Calculated properties

DFT-r2SCAN run on low-density a-InGaZnO4 model with ρ = 5.53 g·cm⁻³, In atom (with a share of the trapped electrons; neighbours O at 2.17, 2.23, 2.29 and 2.30 Å; nearest metal Zn at 3.01 Å; 4.04 Å from the defect) at interstitial H (charge -1; as a hydroxyl; nearest metals Ga at 2.3 Å, Zn at 2.4 Å, Zn at 2.7 Å, Ga at 2.8 Å and In at 2.9 Å) (remark: a learned potential made the glass; metals trap two of the electrons, and in HSE06 such forms are almost never as stable as charge +1) finished: gain of s electrons in the atom's sphere (relative to the same atom without the defect) = 0.12